Calculated properties

[HSE06 ΔSCF on r2SCAN+rVV10 geometries] hydroxylated α-Al2O3(0001), with 15.3 bridging OH per nm², C atom (in C10H14IrO4; bonded to H and 2 C; C-C 1.39 to 1.42 Å) of the adsorbed product of the step O-H* + Ir(acac)3 → O-Ir(acac)2* + Hacac, coverage 0.73 per nm² (remark: not checked against measurements; the product may have lower forms): core-level C 1s binding-energy shift (relative to C bonded to H and 2 C in gaseous Ir(acac)3) = -1.22 eV
[r²SCAN] Ta at the Σ7 symmetric tilt grain boundary of bcc Mo with boundary plane (321) and tilt axis [1̄11], solute coverage of one atom per 0.93 nm² (remark: only its sign was checked against measurements): solute-induced change in the work of separation per solute atom in the Rice-Wang model, lowest-energy site on either fracture surface (negative = embrittling) = 0.19 eV, segregation-induced change in ideal work of fracture per unit area, solute at its most stable site on either fracture surface = 0.03 J m-2
[PBEsol ΔSCF on r2SCAN+rVV10 geometries] pristine NiSi(010) in the Pnma setting with b as the smallest lattice parameter, Cl atom (in Cl4W; bonded to W, and to Ni of the surface; one of 2 alike) of reacted WCl6 (split into Cl4W (on Ni and Si) and 2 × Cl (on Si)), surface coverage 0.89 nm⁻² (remark: its lab check passed, but had no case like this; the thin slab distorts; the surface is metastable, as it has a lower form; other products may be lower): Cl 2p3/2 core-level binding energy relative to EF (calibrated against one experimental peak) = 198.53 eV
[r²SCAN] ZnO, vacancy-mediated F diffusion on the O sublattice, path: the lowest for long-range travel within one plane, charge +1 (remark: not checked against measurements): diffusion barrier = 2.36 eV